ωB97M-V/SMD//B3LYP-D4 gives the second intermediate in the aqueous cleavage of the Si-O bond of Si(OH)3-OPO(OH)2 (a cluster model of phosphosilicate glass) by water (3 further explicit waters, in pure water, associative path; at this point: adduct) a Si-O WBO (bond to leaving group) of 0.40, an IAO-derived charge of the silicon center of 1.88 e and a partial charge on the leaving oxygen from intrinsic atomic orbital analysis of -0.98 e.
DFT (r2SCAN) predicts that an In atom (bonded to 6 O; to 5 O without the defect; 3.74 Å from the defect) at interstitial H (charge -1; as H on metal; nearest metals Zn at 1.6 Å, In at 1.9 Å, Zn at 2.9 Å, In at 3.1 Å and Ga at 3.2 Å) in melt-quenched amorphous InGaZnO4 (quench rate 270 K/ps) (remark: not checked against measurements; a learned potential made the glass; usually not the lowest form at this charge; without the cell's charged background, about 0.2 eV higher per unit of positive charge; with the core hole its sign may differ) has an initial-state In 1s core-level binding energy shift relative to the In average in the defect-free film of -0.10 eV and an In 1s binding energy shift in the initial-state approximation, relative to the same atom without the defect of -0.25 eV.